Simulation summary

formula & space group & case & theory & DOS within ~0.4 eV of E$_F$ [states/eV per atom] & DOS spin polarization near E$_F$ [%] & total spin magnetic moment of the cell [Bohr magnetons] & largest atomic spin magnetic moment [Bohr magnetons] \\
\hline
TiTaO$_4$ & Cmm2, No. 35 & Pt-on-Ti substitution (Pt$_{Ti}$) (site 2 of 3), 1 out of 6 & r²SCAN & 0.223 & 55.56 & 3.861 & 0.622 \\